First-principles data

YbPuGe2O7 (C2) by DFT (r2SCAN) → mean atomic volume 14.3 Å³/atom
Tm<sub>2</sub>CrS<sub>4</sub> (Pca2<sub>1</sub>) by DFT (r2SCAN) → mean atomic volume 20.5 Å³/atom
RhBi<sub>3</sub>Te (P2<sub>1</sub>/m) by r2SCAN+rVV10 → mean atomic volume 29.0 Å³/atom
Nb<sub>6</sub>ZnIn (Cmmm) by DFT (r2SCAN) → mean atomic volume 17.9 Å³/atom
Rb<sub>2</sub>Sn<sub>4</sub>O<sub>7</sub> (P-1) by DFT (r2SCAN) → mean atomic volume 17.6 Å³/atom
W<sub>2</sub>AlSi (P4mm) by DFT (r2SCAN) → mean atomic volume 14.6 Å³/atom
SrAuAs (P-6m2) by r2SCAN+rVV10 → mean atomic volume 24.4 Å³/atom
TaMnAl (R-3m) by DFT (r2SCAN) → mean atomic volume 14.8 Å³/atom
Mg<sub>6</sub>Rh<sub>2</sub>Pt (P-3m1) by DFT (r2SCAN) → mean atomic volume 16.6 Å³/atom
DyZn (Pm-3m) by DFT (r2SCAN) → mean atomic volume 22.2 Å³/atom
CuRuO(AsO4) (P-1) by DFT (r2SCAN) → mean atomic volume 11.1 Å³/atom
Ti<sub>2</sub>PdCu<sub>2</sub>Zn<sub>2</sub> (R-3m) by DFT (r2SCAN) → mean atomic volume 13.9 Å³/atom
AuPdBaGe₂ (P4/nmm) by DFT (r2SCAN) → mean atomic volume 21.8 Å³/atom
C7H3ClN4 (P21/c) by r2SCAN+rVV10 → mean atomic volume 12.0 Å³/atom
Ca<sub>3</sub>Pt<sub>9</sub>B<sub>2</sub>As (P-3m1) by DFT (r2SCAN) → mean atomic volume 17.1 Å³/atom
Rb<sub>3</sub>CaZn<sub>2</sub>F<sub>9</sub> (P-3m1) by DFT (r2SCAN) → mean atomic volume 15.0 Å³/atom